crystal & symmetry & case & functional & result \\
\hline
(010)-oriented FeCo$_3$Pt surface & No. 11 & slab thickness = 3.6 Å & PBEsol+SOC & net moment 1.77 μB per atom \\
Ca$_4$CuNi & No. 31 & - & r2SCAN & energy of formation -0.08 eV per atom \\